| Crystal | Symmetry | Case | Method | Surface energy [J/m2] |
|---|---|---|---|---|
| Mg3Se2Te | Cc | (0 1 0) slab, film thickness 6.5 Å | PBEsol | 0.45 |
| NiHfGe2 | Pmn21 | (1 0 0) slab, film thickness 7.8 Å | r2SCAN | 1.35 |